DFT results

F- and NH-containing amorphous Si3N4 after atomic rearrangement, one impact of a neutral 25 eV Ne atom, incident along the normal, aimed at a point 0.1 Å from the highest Si atom, on a line that passes 0.69 Å from F 0.6 Å above the top and 0.10 Å from Si 0.8 Å below the top, slab at 0 K, at the moment of the greatest force on the projectile; r²SCAN (remark: not checked against measurements; one trajectory, not a mean; a learned potential made the glass); potential energy with respect to the substrate at rest and the projectile at infinite separation: 9.66 eV
bare Si(100), with buckled dimers (p(2×2)), one impact of a neutral 50 eV Xe atom, incident along the normal, aimed at a point 0.1 Å from the highest Si atom, on a line that passes 0.10 Å from Si at the top and 1.82 Å from Si 1.4 Å below the top, slab at 0 K, at the moment of the greatest force on the projectile; r²SCAN (remark: not checked against measurements; one trajectory, not a mean); potential energy with respect to the substrate at rest and the projectile at infinite separation: 8.47 eV
free sheet of graphene, one impact of a neutral 25 eV H atom, incident along the normal, on a line that passes 1.10 Å from C at the top and 1.11 Å from C at the top, slab at 0 K, at the moment of the greatest force on the projectile; r2SCAN+rVV10 on r2SCAN geometries (remark: not checked against measurements; one trajectory, not a mean); potential energy with respect to the substrate at rest and the projectile at infinite separation: 2.98 eV